DFT (r2SCAN) predicts that Li2HfTa (space group Pmm2) has a D(E) averaged from about 0.2 eV below to about 0.2 eV above EF of 0.591 states/eV per atom and a mean magnitude of the group velocity on the Fermi surface of 4.813 10⁵ m/s.

DFT (PBEsol) predicts that divanadium nitride (space group #164) (on the lattice of Ta2N) has a D(E) averaged from about 0.2 eV below to about 0.2 eV above EF of 0.659 states/eV per atom and a mean magnitude of the group velocity on the Fermi surface of 2.856 10⁵ m/s.

r2SCAN+D3(BJ) predicts that SbGaSe2Te (space group #12) (+2% biaxial strain in the (100) plane) has a D(E) averaged from about 0.2 eV below to about 0.2 eV above EF of 0.253 states/eV per atom and a mean in-plane normal stress in the tension-positive convention of 1.714 GPa.

DFT (r2SCAN) predicts that ZrMoS4 (space group #187) (+1.5% uniaxial strain along [11-20]) (remark: doubtful) has a D(E) averaged from about 0.2 eV below to about 0.2 eV above EF of 0.137 states/eV per atom.

r2SCAN+rVV10 gives Pb3Si5 (space group #25) a D(E) averaged from about 0.2 eV below to about 0.2 eV above EF of 0.207 states/eV per atom.

DFT (LDA) gives Ti3Co3Ge2Si (space group #189) a D(E) averaged from about 0.2 eV below to about 0.2 eV above EF of 0.849 states/eV per atom and a largest atomic spin magnetic moment of 0.000 μ_B.

DFT (r2SCAN) gives MgAg2In (space group #225) (-4.5% uniaxial strain along [111]) (remark: doubtful: the k-mesh, or the interpolation on it, may be too coarse) a D(E) averaged from about 0.2 eV below to about 0.2 eV above EF of 0.203 states/eV per atom and a mean magnitude of the group velocity on the Fermi surface of 14.13 10⁵ m/s.

RPBE predicts that B2 cobalt aluminide has a D(E) averaged from about 0.2 eV below to about 0.2 eV above EF of 0.463 states/eV per atom and a mean magnitude of the group velocity on the Fermi surface of 2.958 10⁵ m/s.

DFT (LDA) gives ZrTi2NbN4 (space group #65) a D(E) averaged from about 0.2 eV below to about 0.2 eV above EF of 0.417 states/eV per atom.

rVV10 gives TaMo3C4 (space group #221) a D(E) averaged from about 0.2 eV below to about 0.2 eV above EF of 0.582 states/eV per atom, a polycrystalline shear modulus in the Voigt-Reuss-Hill approximation of 164.6 GPa, an aggregate Young's modulus Y (VRH) of 420.2 GPa, a C11 of 629.5 GPa, a C12 of 155.4 GPa and a C44 of 128.5 GPa.

PW91 gives TiTaCSi (space group #160) (at 6 GPa) a D(E) averaged from about 0.2 eV below to about 0.2 eV above EF of 0.572 states/eV per atom and a mean magnitude of the group velocity on the Fermi surface of 4.458 10⁵ m/s.

RPBE predicts that LiCaPb2 (space group #216) (on the lattice of LiCaIn2) has a D(E) averaged from about 0.2 eV below to about 0.2 eV above EF of 0.411 states/eV per atom and a mean magnitude of the group velocity on the Fermi surface of 6.249 10⁵ m/s.

DFT (PBE) predicts that Ti2TaVSi4 (space group #25) has a D(E) averaged from about 0.2 eV below to about 0.2 eV above EF of 0.615 states/eV per atom.

DFT (r2SCAN) predicts that Li2InPb (space group #225) (+2% biaxial strain in the (001) plane) (remark: doubtful: the k-mesh, or the interpolation on it, may be too coarse) has a D(E) averaged from about 0.2 eV below to about 0.2 eV above EF of 0.315 states/eV per atom and a mean magnitude of the group velocity on the Fermi surface of 11.62 10⁵ m/s.

SCAN predicts that Ti2TaWN4 (space group P3m1) has a D(E) averaged from about 0.2 eV below to about 0.2 eV above EF of 0.389 states/eV per atom.

AM05 gives NaSb (space group #194) a D(E) averaged from about 0.2 eV below to about 0.2 eV above EF of 0.724 states/eV per atom.

DFT (PBE) gives NiSi2 (space group Fm-3m) (at 12 GPa) a D(E) averaged from about 0.2 eV below to about 0.2 eV above EF of 0.288 states/eV per atom and a mean magnitude of the group velocity on the Fermi surface of 6.373 10⁵ m/s.

rSCAN gives bcc lanthanum a D(E) averaged from about 0.2 eV below to about 0.2 eV above EF of 2.765 states/eV per atom and a mean magnitude of the group velocity on the Fermi surface of 2.957 10⁵ m/s.

revPBE predicts that LiMg2Pt (space group #225) has a D(E) averaged from about 0.2 eV below to about 0.2 eV above EF of 0.379 states/eV per atom and a mean magnitude of the group velocity on the Fermi surface of 7.998 10⁵ m/s.

RPBE predicts that K2OsI5Br (space group #107) has a D(E) averaged from about 0.2 eV below to about 0.2 eV above EF of 0.635 states/eV per atom, an electron spin polarization in an energy window around EF of -99.83 % and a largest atomic spin magnetic moment of 1.453 μ_B.

GFN1-xTB (tight binding) gives WSe3 (space group Pm-3m) a D(E) averaged from about 0.2 eV below to about 0.2 eV above EF of 0.635 states/eV per atom and a mean magnitude of the group velocity on the Fermi surface of 2.987 10⁵ m/s.

DFT (LDA) predicts that Sn3Ge2Si (space group P3m1) has a D(E) averaged from about 0.2 eV below to about 0.2 eV above EF of 0.100 states/eV per atom.

DFT (r2SCAN) gives CdSn2ZnO4 (space group #25) a D(E) averaged from about 0.2 eV below to about 0.2 eV above EF of 0.104 states/eV per atom.

DFT (PBEsol) gives a two-dimensional crystal of Pd2SeTe (on the lattice of Ni2SeTe) a D(E) averaged from about 0.2 eV below to about 0.2 eV above EF of 0.799 states/eV per atom.